Calculated properties

Sn8S3SeTe4 [R-3m, rhombohedral] by PBEsol => G_VRH 30.68 GPa, Hill-averaged Young's modulus 77.25 GPa, elastic constant C11 93.80 GPa, elastic constant C12 28.25 GPa, elastic constant C13 41.13 GPa, elastic constant C33 72.99 GPa
HfNb2C2 [Immm] by PET-MAD-S 1.6 (machine-learned potential) => G_VRH 122.0 GPa, Hill-averaged Young's modulus 300.7 GPa, Voigt-Reuss-Hill Poisson ratio ν_VRH 0.233, longitudinal sound velocity v_l (polycrystalline) 6.107 km s⁻¹, polycrystalline shear wave velocity 3.605 km s⁻¹, Debye temperature Θ_D from the average sound velocity 496.5 K
Pt5Tl [Cmmm, orthorhombic] by PET-OMAD-S (machine-learned potential) => G_VRH 45.43 GPa, Hill-averaged Young's modulus 127.5 GPa, Voigt-Reuss-Hill Poisson ratio ν_VRH 0.404, longitudinal sound velocity v_l (polycrystalline) 3.704 km s⁻¹, polycrystalline shear wave velocity 1.489 km s⁻¹, Debye temperature Θ_D from the average sound velocity 199.5 K
CuPdAs [P4/nmm, tetragonal] by PET-MAD-S 1.6 (machine-learned potential) (remark: doubtful: the cell is unstable against strain in DFT) => G_VRH 13.98 GPa, Hill-averaged Young's modulus 40.48 GPa, elastic constant C11 161.7 GPa, elastic constant C12 122.7 GPa, elastic constant C13 98.28 GPa, elastic constant C33 211.4 GPa
Sc3In2GaN6 [P3m1] by PET-OMat-S (machine-learned potential) => G_VRH 51.00 GPa, Hill-averaged Young's modulus 135.5 GPa, elastic constant C11 214.7 GPa, elastic constant C12 102.5 GPa, elastic constant C13 98.46 GPa, elastic constant C33 166.4 GPa
BeCdZn2Se4 [Cm, monoclinic] by PET-MAD-S 1.6 (machine-learned potential) => G_VRH 28.13 GPa, Hill-averaged Young's modulus 72.86 GPa, Voigt-Reuss-Hill Poisson ratio ν_VRH 0.295, longitudinal sound velocity v_l (polycrystalline) 4.312 km s⁻¹, polycrystalline shear wave velocity 2.324 km s⁻¹, Debye temperature Θ_D from the average sound velocity 273.0 K
Ti6PtSn2 [P-62m] by MACE-MPA-0 (machine-learned potential) => G_VRH 40.84 GPa, Hill-averaged Young's modulus 110.3 GPa, elastic constant C11 172.2 GPa, elastic constant C12 108.7 GPa, elastic constant C13 102.7 GPa, elastic constant C33 144.2 GPa
ZnPbAs2 [R3m, rhombohedral] by PET-OMat-S (machine-learned potential) => G_VRH 21.27 GPa, Hill-averaged Young's modulus 55.19 GPa, elastic constant C11 82.15 GPa, elastic constant C12 33.70 GPa, elastic constant C13 22.75 GPa, elastic constant C33 86.17 GPa